the reaction Sc(Me-amd)Cp2(g) + 25/4 [AlH(CH3)2]2(g) → Al3Sc(s) + 2 AlCp(g) + 15/2 Al(CH3)3(g) + C2H4(g) + 2 HCN(g) + 13/2 H2(g) + 5/2 CH4(g), Me-amd: N,N'-dimethylacetamidinate by ωB97M-V with measured sublimation enthalpies and rev-vdW-DF2's formation energy of the solid (remark: this method missed its lab check) => reaction enthalpy at 298 K 9.40 eV
tetragonal NbAl3 [I4/mmm], Bi diffusion via vacancies, substitutional on the Al site, paired with an Al vacancy, chemical potentials limited by the elemental phases or spontaneous vacancy formation, competing compounds neglected by optB86b-vdW on r²SCAN geometries (remark: the same calculation in r2SCAN missed its lab check; diffusion in real samples may be far faster) => activation energy of diffusion with equilibrium vacancies (Nb-rich) 1.80 eV, activation energy of diffusion with equilibrium vacancies (Al-rich) 2.36 eV
Ar segregated at the Σ9 (221)[1-10] symmetric tilt grain boundary in bcc Mo, one solute per 0.89 nm² of boundary area by RPBE (remark: only its sign in r2SCAN was checked against measurements) => Rice-Wang change in the work of separation per solute atom (negative if embrittling) (solute left where the cleavage finds it) -4.71 eV
isolated cobalt adatom on a two-layer pseudomorphic cobalt film on the (111) surface of rhodium by PBEsol (remark: not checked against measurements; it's partly embedded in the top layer; the added element's arrangement is assumed) => hopping diffusion barrier in the easiest direction 0.341 eV
substitutional Pt on a top-layer N site of the TiN(100) surface, Pt moves off-site on relaxation by rev-vdW-DF2 (remark: this method missed its lab check on pure metals) => substitution energy (Pt taken from solid Pt, N returned to gaseous NH3 minus 3/2 H2) 1.57 eV, segregation energy (from the like site 4.3 Å deep, negative if this site is favored) -4.92 eV
amorphous Sc2O3, reaction Sc-O + HF → Sc-F + H-O of one molecule with one Sc-O bond, at one 2.45 Å bond picked as typical, with the attacked Sc bonded to 7 O, and the leaving O to 5 Sc at angles of 89°, 89°, 92° and 155° to the bond, in the product by r²SCAN+rVV10 (remark: a learned potential made the glass; other bonds change too; the molecule falls apart with no barrier; the attacked bond doesn't fully break) => Bader charge of the attacked Sc 2.06 e, Bader charge of the leaving O -1.39 e, Bader charge of the molecule's F -0.85 e, Bader charge of the transferred H 0.62 e
Pb-substituted perovskite SrTiO3 (4 Pb on Sr sites per 8 formula units), stress-free crystal modeled by one SQS with P42mc symmetry, pseudocubic lattice constants a ≤ b ≤ c by PBEsol on r²SCAN+rVV10 geometries (remark: this method missed its lab check) => optical permittivity along a 6.78, optical permittivity along b 6.78, optical permittivity along c 6.29
diamond cubic Si, Cl(i), charge 0, spin 1/2, about C2 symmetry, nucleus: Si with 4 Si at 2.36 Å, 5.04 Å from the atom with the most spin, mean of 2 alike by r²SCAN on HSE06 geometries (remark: the cell is far too small for this state; sensitive to the k-mesh) => net spin on the atom (in its Voronoi cell) 0.004 electrons
rearranged form of bare β-Si3N4(0001), one impact of a neutral 25 eV Ar atom, incident along the normal, on a line that passes 1.78 Å from N 0.8 Å below the top and 0.46 Å from Si 1.9 Å below the top, slab at 0 K, depths below the host's highest atom, negative above it by r²SCAN molecular dynamics (remark: one trajectory, not a mean) => kinetic energy of the projectile (at 1.2 fs) 25.03 eV, kinetic energy of the projectile (at 7.1 fs) 24.89 eV, kinetic energy of the projectile (at 13.1 fs) 23.94 eV, kinetic energy of the projectile (at 19.2 fs) 20.49 eV, kinetic energy of the projectile (at 26.4 fs) 9.94 eV, kinetic energy of the projectile (at 28.3 fs) 6.58 eV
hydroxylated (-111) surface of monoclinic HfO2 with 2.3 terminal and 2.3 bridging OH groups per nm², surface Hf atom (bonded to 6 O, and to Cl of the adsorbate; 1.8 Å below the adsorbate-free surface's top heavy atom; one of 2 alike) beside intact adsorbed GaCl3, surface coverage 0.76 nm⁻² by r²SCAN on r²SCAN+rVV10 geometries => Bader charge of Hf (ground state) 2.64 e, Bader charge of Hf (with the core hole, counting its charge) 2.77 e, range of the initial-state Hf 4f7/2 shifts over the like atoms (highest less lowest) 0.10 eV
N-on-O substitutional defect near the amorphous HfO2/amorphous InGa3Zn2O8 heterointerface, 0.6 Å from interface 1 in a-InGa3Zn2O8, coordinated by 1 Ga, 1 Hf and 1 Zn by TASK (remark: one site in one model; includes a wider rearrangement of the stack; not converged with the cell's size; an unsure charge correction; the same calculation in HSE06 missed its lab check) => transition level above valence band of amorphous InGa3Zn2O8 (+5/+3) 1.71 eV
Ru2Al3 [I4/mmm], B trapped at a vacancy of Al, the lowest of the inequivalent Al sites, B next to 4 Ru and 1 Al by RPBE on rescaled r²SCAN geometries (remark: not checked against measurements) => binding energy of interstitial B to the vacancy (positive if they attract, without zero-point energy) 2.66 eV, binding energy of interstitial B to the vacancy (positive if they attract, with zero-point energy from r2SCAN) 2.69 eV
hexagonal NbSi2 [P6_222], Fe(Nb) by r2SCAN (remark: not checked against measurements) => solution energy (against bulk Fe and bulk Nb) 2.41 eV
alpha-GaN, Fe(Ga)-Li(i), charge +1, spin 5/2, about Cs symmetry, nucleus: Ga with 4 N at 1.94 to 1.95 Å, 3.19 Å from the atom with the most spin by PBEsol on HSE06 geometries (remark: the isotropic part lacks core polarization) => isotropic ⁶⁹Ga hyperfine coupling a 8.01 MHz, axial ⁶⁹Ga hyperfine coupling b (A∥ = a + 2b) 1.39 MHz
uncoated rutile-phase TiO2(110), ordered monolayer of the amine C6H7N (R-NH2 → RNH2*, R = phenyl), packing density 5.23 molecules/nm², 2 per supercell by rev-vdW-DF2 (remark: sensitive to the slab's thickness; not every molecule is bonded to the surface) => mean number of bonds to the surface 0.5 per molecule, bond length from the molecule's N to the surface's Ti 2.32 Å
amorphous In-Ga-Zn oxide (In:Ga:Zn = 1:2:1), O atom (bonded to 1 In, 1 Ga and 1 Zn; to 2 In, 1 Ga and 1 Zn without the defect; 3.68 Å from the defect) at interstitial H (charge -1; as a hydroxyl; nearest metals Zn at 2.5 Å, Ga at 2.5 Å, Ga at 2.6 Å, Zn at 2.9 Å and Ga at 3.1 Å) by r2SCAN (remark: not checked against measurements; a learned potential made the glass; it may ionize in a larger cell; metals trap two of the electrons, and in HSE06 such forms are almost never as stable as charge +1; includes a lasting rearrangement of the glass; without the cell's charged background, about 0.2 eV higher per unit of positive charge; with the core hole its sign may differ) => initial-state O 1s binding-energy shift (relative to its element's mean in the defect-free film) 0.30 eV, initial-state O 1s binding-energy shift (relative to the same atom without the defect) 0.42 eV